HSE06 run on LiCuO (space group Cmme) finished: calculated E_gap = 2.44 eV
r2SCAN run on RbCd4As3 (space group R-3m) finished: magnetic moment = 0.00 μB per atom
HSE06 run on Au2Hg3S4 (space group Pban) finished: calculated E_gap = 2.36 eV
HSE06 run on AuI (space group P42/ncm) finished: calculated minimum vertical gap between the valence and conduction bands = 2.61 eV
r2SCAN run on Ga3Cr2 (space group P4/m) finished: maximum atomic magnetic moment μ_max = 3.10 μ_B, magnetisation μ_0M = 0.00 T, unsigned degree of spin polarisation at E_F = 0.0 %, energy by which FM order is favored over the best competing order = -67.4 meV per magnetic atom
r2SCAN+U run on FeCoBa2O6 (space group P4mm) finished: maximum atomic magnetic moment μ_max = 3.38 μ_B, magnetisation μ_0M = 0.66 T, unsigned degree of spin polarisation at E_F = 25 %, energy by which FM order is favored over the best competing order = 46.7 meV per magnetic atom
r2SCAN+rVV10 run on PdNi2F6 (space group P-31m) finished: maximum atomic magnetic moment μ_max = 1.67 μ_B, magnetisation μ_0M = 0.22 T, energy by which FM order is favored over the best competing order = -57 meV per magnetic atom
PBE run on SbOF (space group Ibam) finished: formation energy from the elements = -1.66 eV per atom